Within RPBE//rev-vdW-DF2, the reaction Ni(acac)* → Ni(CH3C(O)CHC(CH2)O)* + H* on Al-terminated NiAl(100) (acac: acetylacetonate) is found to have a forward barrier Ea,fwd, referenced to the adsorbed reactant of 0.97 eV. Ir(100): cyclo[CH2CH2CH2CH2CH2CH2CH2CH2]* → cyclo[CH2CH2CH2CH2CH2CH2CH2CH]* + H* was studied in r²SCAN+rVV10//rev-vdW-DF2 (remark: the same calculation in rev-vdW-DF2 missed its lab check), where its forward barrier Ea,fwd, referenced to the adsorbed reactant equals 0.37 eV and its transition-state energy referenced to the vapor-phase reactant equals -0.73 eV. Within rev-vdW-DF2, the surface reaction MoCl4_ads → MoCl3_ads + Cl_ads on Mo(321) with 5.4 × 10¹⁴ cm⁻² of preadsorbed Si (1.11 nm² cell) (remark: this method missed its lab check on clean surfaces' barriers; it may split as it lands) is found to have a forward barrier Ea,fwd, referenced to the adsorbed reactant of 0.05 eV. Within rev-vdW-DF2, the reaction Hf(CH3)Cp2* → HfCp2* + CH3* on Si-terminated HfSi(210) (axes b < c < a) (remark: this method missed its lab check) is found to have a forward barrier Ea,fwd, referenced to the adsorbed reactant of 1.03 eV.